{"formula": "ordered InP0.4As0.4Sb0.2", "sg": "Imm2, no. 44", "case": "(100) surface plane, 4.4 Å film", "xc": "GGA-PBE", "mean nearest-neighbor separation [Å]": 2.590, "film thickness t from the outermost nuclear positions [Å]": 3.371, "shortest interatomic distance [Å]": 2.514}
{"formula": "CdSe", "case": "thin film exposing the (110) face, about 13 Å thick, with Te for the outermost Se", "xc": "GGA-PBE", "mean nearest-neighbor separation [Å]": 2.673, "thickness between the outermost atoms [Å]": 11.88, "minimum distance d_min from a substitution site to any atom in the rest of the slab [Å]": 2.770}
{"formula": "Cd2BaSb2", "sg": "P-3m1, no. 164", "case": "(11-20) surface plane, 4.9 Å film", "xc": "GGA-PBE", "mean nearest-neighbor separation [Å]": 2.985, "film thickness t from the outermost nuclear positions [Å]": 2.822, "shortest interatomic distance [Å]": 2.857}
{"formula": "Ta2O5", "sg": "Cmmm, no. 65", "case": "(010) surface plane, 13.0 Å film", "xc": "GGA-PBEsol", "mean nearest-neighbor separation [Å]": 1.931, "film thickness t from the outermost nuclear positions [Å]": 11.01, "shortest interatomic distance [Å]": 1.880}
{"formula": "RuNi", "sg": "P4/mmm, no. 123", "case": "(110) surface plane, 10.9 Å film", "xc": "GGA-PBEsol", "mean nearest-neighbor separation [Å]": 2.504, "film thickness t from the outermost nuclear positions [Å]": 8.948, "shortest interatomic distance [Å]": 2.469}
{"formula": "Sn3SSe5", "sg": "Cm", "case": "sheet, 2 layers", "xc": "r2SCAN+D3(BJ)", "mean nearest-neighbor separation [Å]": 2.665, "thickness between the outermost atoms [Å]": 9.402, "average interlayer spacing [Å]": 6.212}
{"formula": "c-BAs", "case": "(110) surface plane, 8.5 Å film", "xc": "GGA-PBE", "mean nearest-neighbor separation [Å]": 2.047, "film thickness t from the outermost nuclear positions [Å]": 7.171, "shortest interatomic distance [Å]": 2.014}
{"formula": "LaTe2", "sg": "Pma2, no. 28", "case": "(100) surface plane, 15.8 Å film", "xc": "GGA-PBEsol", "mean nearest-neighbor separation [Å]": 3.170, "film thickness t from the outermost nuclear positions [Å]": 13.72, "shortest interatomic distance [Å]": 3.073}
{"formula": "rutile HfO2", "sg": "P42/mnm", "case": "(001) surface, 11.3 Å film", "xc": "GGA-PBE", "mean nearest-neighbor separation [Å]": 2.017, "film thickness t from the outermost nuclear positions [Å]": 9.675, "shortest interatomic distance [Å]": 1.941}
{"formula": "NiTiSi2", "sg": "Pmmn, no. 59", "case": "(100) surface plane, 3.8 Å film", "xc": "GGA-PBEsol", "mean nearest-neighbor separation [Å]": 2.330, "film thickness t from the outermost nuclear positions [Å]": 2.327, "shortest interatomic distance [Å]": 2.247}
{"formula": "MnNbP", "sg": "Pnma, no. 62", "case": "(010) surface plane, 3.6 Å film", "xc": "GGA-PBEsol", "mean nearest-neighbor separation [Å]": 2.378, "film thickness t from the outermost nuclear positions [Å]": 2.308, "shortest interatomic distance [Å]": 2.344}
{"formula": "Ga2InN3", "sg": "Cmc21, no. 36", "case": "(100) surface plane, 10.0 Å film", "xc": "GGA-PBE", "mean nearest-neighbor separation [Å]": 1.954, "film thickness t from the outermost nuclear positions [Å]": 8.601, "shortest interatomic distance [Å]": 1.852}
{"formula": "A7 Sb", "case": "(0001) surface plane, 14.7 Å film", "xc": "GGA-PBEsol", "mean nearest-neighbor separation [Å]": 2.924, "film thickness t from the outermost nuclear positions [Å]": 12.62, "shortest interatomic distance [Å]": 2.924}
{"formula": "chalcopyrite MgSiN2", "sg": "I-42d, no. 122", "case": "(110) surface plane, 6.5 Å film", "xc": "GGA-PBEsol", "mean nearest-neighbor separation [Å]": 1.779, "film thickness t from the outermost nuclear positions [Å]": 5.292, "shortest interatomic distance [Å]": 1.644}
{"formula": "ZnSiCS", "sg": "R3m, no. 160", "case": "ultrathin sheet, 1 layer", "xc": "PBE+D3(BJ)", "mean nearest-neighbor separation [Å]": 1.955, "thickness between the outermost atoms [Å]": 3.172, "lattice parameter a [Å]": 3.462}
{"formula": "AlYO3", "sg": "Pnma, no. 62", "case": "(100) surface plane, 10.7 Å film", "xc": "GGA-PBEsol", "mean nearest-neighbor separation [Å]": 1.944, "film thickness t from the outermost nuclear positions [Å]": 9.813, "shortest interatomic distance [Å]": 1.822}
{"formula": "ordered GaP0.5As0.5", "sg": "P3m1, no. 156", "case": "(11-20) surface plane, 5.9 Å film", "xc": "GGA-PBEsol", "mean nearest-neighbor separation [Å]": 2.367, "film thickness t from the outermost nuclear positions [Å]": 4.467, "shortest interatomic distance [Å]": 2.298}
{"formula": "PdSb2", "sg": "Pa-3", "case": "(001) surface, 12.9 Å film", "xc": "GGA-PBEsol", "mean nearest-neighbor separation [Å]": 2.621, "film thickness t from the outermost nuclear positions [Å]": 10.90, "shortest interatomic distance [Å]": 2.598}
{"formula": "RbC8", "sg": "P6/mmm", "case": "(10-10) surface, 12.8 Å film", "xc": "LDA", "mean nearest-neighbor separation [Å]": 1.592, "film thickness t from the outermost nuclear positions [Å]": 13.55, "shortest interatomic distance [Å]": 1.418}
{"formula": "IrSbTe", "sg": "Pca21", "case": "(010) surface, 12.8 Å film", "xc": "GGA-PBEsol", "mean nearest-neighbor separation [Å]": 2.595, "film thickness t from the outermost nuclear positions [Å]": 11.20, "shortest interatomic distance [Å]": 2.542}
{"formula": "Li4MgHg2Ge", "sg": "R3m", "case": "(11-20) surface, 9.1 Å film", "xc": "GGA-PBEsol", "mean nearest-neighbor separation [Å]": 2.696, "film thickness t from the outermost nuclear positions [Å]": 7.599, "shortest interatomic distance [Å]": 2.583}
{"formula": "TlNa", "sg": "Pm-3m, no. 221", "case": "(110) surface plane, 10.9 Å film", "xc": "GGA-PBE", "mean nearest-neighbor separation [Å]": 3.356, "film thickness t from the outermost nuclear positions [Å]": 9.229, "shortest interatomic distance [Å]": 3.339}
{"formula": "ordered Ga0.4Al0.6Sb", "sg": "Imm2, no. 44", "case": "(100) surface plane, 4.4 Å film", "xc": "r²SCAN", "mean nearest-neighbor separation [Å]": 2.611, "film thickness t from the outermost nuclear positions [Å]": 2.739, "shortest interatomic distance [Å]": 2.602}
{"formula": "ZrO2", "sg": "P42/nmc, no. 137", "case": "(100) surface plane, 5.4 Å film", "xc": "GGA-PBE", "mean nearest-neighbor separation [Å]": 2.066, "film thickness t from the outermost nuclear positions [Å]": 3.999, "shortest interatomic distance [Å]": 2.027}
{"formula": "LaSbTe", "sg": "P4/nmm, no. 129", "case": "(100) surface plane, 11.1 Å film", "xc": "GGA-PBE", "mean nearest-neighbor separation [Å]": 3.147, "film thickness t from the outermost nuclear positions [Å]": 9.109, "shortest interatomic distance [Å]": 3.042}
{"formula": "Ag2Ti2SiGe", "sg": "Pmn21", "case": "(100) surface, 7.6 Å film", "xc": "r²SCAN", "mean nearest-neighbor separation [Å]": 2.546, "film thickness t from the outermost nuclear positions [Å]": 6.171, "shortest interatomic distance [Å]": 2.434}
{"formula": "YLuAsBi", "sg": "R3m, no. 160", "case": "(11-20) surface plane, 4.2 Å film", "xc": "GGA-PBE", "mean nearest-neighbor separation [Å]": 2.791, "film thickness t from the outermost nuclear positions [Å]": 3.103, "shortest interatomic distance [Å]": 2.697}
{"formula": "PtCoSi4", "sg": "R-3m, no. 166", "case": "(11-20) surface plane, 3.9 Å film", "xc": "GGA-PBE", "mean nearest-neighbor separation [Å]": 2.302, "film thickness t from the outermost nuclear positions [Å]": 2.027, "shortest interatomic distance [Å]": 2.257}
{"formula": "2H-TaS2", "case": "ultrathin sheet, 3 layers", "xc": "PBE+D3(BJ)", "mean nearest-neighbor separation [Å]": 2.468, "thickness between the outermost atoms [Å]": 15.19, "average interlayer spacing [Å]": 6.026}
{"formula": "AlNi", "case": "thin film exposing the (110) face, about 12 Å thick, with Fe for the outermost Al", "xc": "GGA-PBEsol", "mean nearest-neighbor separation [Å]": 2.436, "thickness between the outermost atoms [Å]": 10.12, "minimum distance d_min from a substitution site to any atom in the rest of the slab [Å]": 2.452}
{"formula": "Sn2Au", "sg": "I4/mmm, no. 139", "case": "(001) surface plane, 19.4 Å film", "xc": "GGA-PBEsol", "mean nearest-neighbor separation [Å]": 2.974, "film thickness t from the outermost nuclear positions [Å]": 16.61, "shortest interatomic distance [Å]": 2.958}
{"formula": "Ti3MoCo2", "sg": "Fmm2", "case": "(110) surface, 4.3 Å film", "xc": "GGA-PBE", "mean nearest-neighbor separation [Å]": 2.342, "film thickness t from the outermost nuclear positions [Å]": 2.804, "shortest interatomic distance [Å]": 2.229}